Simulation summary

| Formula | Symmetry | Method | Result |
|---|---|---|---|
| Al$_{5}$P$_{3}$Te$_{3}$ | No. 9 | DFT (r2SCAN) | atomic volume 25.1 Å3/atom |
| Ta$_{3}$W$_{2}$AuSb | No. 65 | DFT (r2SCAN) | E$_{form}$ 0.00 eV/atom |